Simulation summary

1. K2AuNbSe4 in Fddd: r²SCAN+rVV10 magnitude of the Nb quadrupole coupling constant 19.1 MHz, highest Nb NQR frequency 3.18 MHz, electric field gradient (EFG) V_zz at selenium nuclei 17.0 ×10²¹ V/m², asymmetry parameter of the electric field gradient at Se 0.37
2. Zr4Ge3Si in Pm: r2SCAN meta-GGA G 81.2 GPa, E-modulus 203 GPa, Poisson coefficient 0.25, ρ 6.85 g/cm3, inverse volume compressibility 136 GPa, universal anisotropy 0.55
3. orthorhombic silicon(IV) sulfide in Ibam, no. 72: r²SCAN+rVV10 first-order pressure coefficient of the electronic gap -174 meV/GPa, theoretical V(dE_g/dV) 2.13 eV, theoretical dE_g^dir/d ln V 1.26 eV, inverse volume compressibility 12.2 GPa
4. Zr4InPN2 in P-6m2, no. 187: r2SCAN meta-GGA mean imaginary dielectric constant ε₂ due to interband transitions at wavelengths of 800 to 2500 nm 36
5. Ba2LaIn2Bi4 in C2/m, no. 12: r²SCAN+rVV10 real part of the relative permittivity at 633 nm 13, ε_2 at 633 nm 13
6. C14H15BrO4S in P-1, no. 2: HSE06 hybrid DFT theoretical direct band gap 4.56 eV, theoretical electronic band gap E_g with SOC included 4.50 eV
7. C19H17Cl2PPd in P-1, no. 2: r²SCAN+rVV10 shifted to the HSE06 gap energy at which direct absorption first reaches 1 per micrometre 3.61 eV, theoretical blueshift of the absorption onset from the bandgap 0.15 eV, energy at which direct absorption first reaches 10 per micrometre 3.77 eV, linear absorption coefficient (direct transitions, 589 nm) 0.00 per μm, ideal solar cell efficiency η (thickness L = 0.5 μm, direct absorption) 0.8 %
8. Rb5NpS6 in C2/m, no. 12: r²SCAN+rVV10 shifted to the HSE06 gap long-wavelength refractive index 2.15, electronic dielectric constant 4.63, RI at 589 nm 2.60, long-wavelength birefringence 0.018, birefringence value (Δn) at λ = 589 nm 0.046, energy at which direct absorption first reaches 1 per micrometre 2.30 eV
9. Ba4YU3O12 in C2/m, no. 12: r²SCAN+U magnetic moment per atom 0.25 μB/atom
10. ZrAuAl in P-62m: r2SCAN meta-GGA cell volume per atom 18.6 Å^3/atom
11. Ta2AuAl3 in P6_3/mmc, no. 194: r2SCAN meta-GGA imaginary part of the interband dielectric function at 0.5 eV 46, imaginary part of the interband dielectric function at 0.75 eV 45, imaginary part of the interband dielectric function at 1 eV 35, imaginary part of the interband dielectric function at 1.25 eV 31, imaginary part of the interband dielectric function at 1.5 eV 22, imaginary part of the interband dielectric function at 2 eV 23
12. YMgInTe3 in Cmcm, no. 63: r²SCAN+rVV10 ⟨q_Bader⟩(Y) 1.85 e, ⟨q_Bader⟩(Mg) 1.59 e, ⟨q_Bader⟩(In) 0.59 e, ⟨q_Bader⟩(Te) -1.34 e
13. K3Au5Tl in Imma: r2SCAN meta-GGA real part of the relative permittivity at 633 nm -2.8, ε_2 at 633 nm 16
14. MoPd5Zn4 in P4/mmm, no. 123: r2SCAN meta-GGA elastic modulus c11 296 GPa, elastic modulus c12 91.9 GPa, elastic modulus c13 146 GPa, elastic modulus c33 224 GPa, elastic modulus c44 98.0 GPa, elastic modulus c66 55.7 GPa
15. triple perovskite LiBa3Os2O9: r2SCAN meta-GGA shortest Os–O bond length 1.88 Å, shortest Li–O bond length 2.17 Å, shortest Ba–O bond length 2.89 Å
16. Ac3NpP2N8 in P-3m1, no. 164: r²SCAN shifted to the HSE06 gap theoretical blueshift of the absorption onset from the bandgap 0.56 eV, energy at which direct absorption first reaches 10 per micrometre 2.73 eV, linear absorption coefficient (direct transitions, 589 nm) 0.12 per μm, ideal solar cell efficiency η (thickness L = 0.5 μm, direct absorption) 12.8 %